Simulation summary

The (11-20) surface of hexagonal SrZn$_{5}$ (P6/mmm) was studied in DFT (r2SCAN), where its surface energy per unit area equals 0.9 J/m².
The (0001) surface of hexagonal Th$_{5}$CoSb$_{3}$ (P6$_{3}$/mcm) was studied in r2SCAN+rVV10, where its surface energy per unit area equals 1.3 J/m².
Within DFT (r2SCAN), the (10-10) surface of hexagonal Zr$_{6}$FeSn$_{2}$ (P-62m) is found to have a surface energy per unit area of 1.6 J/m².
Within DFT (r2SCAN), the (041) surface of orthorhombic Th$_{3}$Mn (Cmcm) is found to have a surface energy per unit area of 1.1 J/m².
Within DFT (r2SCAN), the (100) surface of PbSiO4 (I-4) is found to have a surface energy per unit area of 0.6 J/m².
The (11-21) surface of trigonal CaBeO$_{2}$ (P3$_{1}$21) was studied in DFT (r2SCAN), where its surface energy per unit area equals 1.4 J/m².
The (11-1) surface of monoclinic Ag$_{2}$SiSe$_{3}$ (Cc) was studied in DFT (r2SCAN), where its surface energy per unit area equals 0.3 J/m².
The (10-2) surface of SnTe5 (P2/m) was studied in DFT (r2SCAN), where its surface energy per unit area equals 0.1 J/m².
Within DFT (r2SCAN), the (10-1) surface of monoclinic Th$_{4}$B$_{2}$C$_{4}$O (C2/m) is found to have a surface energy per unit area of 1.5 J/m².
The (110) surface of orthorhombic Na$_{2}$Sn$_{2}$Se$_{5}$ (Pbca) was studied in DFT (r2SCAN) (remark: perhaps lowered by a distortion), where its surface energy per unit area equals 0.3 J/m².
Within r2SCAN+rVV10, the (041) surface of orthorhombic LaI$_{2}$Br (Cmc2$_{1}$) is found to have a surface energy per unit area of 0.2 J/m².
Within DFT (r2SCAN), the (112) surface of orthorhombic Zr$_{3}$Rh$_{5}$ (Cmcm) (remark: perhaps lowered by a distortion) is found to have a surface energy per unit area of 2.1 J/m².
Within r2SCAN+rVV10, the (10-1) surface of monoclinic CaSc$_{2}$Te$_{4}$ (P2/m) (remark: may be polar) is found to have a surface energy per unit area of 0.6 J/m².
Within DFT-PBEsol, the (101) surface of CaNbO3 (Pnma) is found to have a surface energy per unit area of 1.3 J/m².
The (130) surface of orthorhombic Pr$_{4}$Mg$_{5}$Ge$_{6}$ (Cmc2$_{1}$) was studied in DFT (r2SCAN), where its surface energy per unit area equals 1.0 J/m².
The (012) surface of orthorhombic Mn$_{3}$Fe (Pmmm) was studied in DFT (r2SCAN), where its surface energy per unit area equals 1.9 J/m².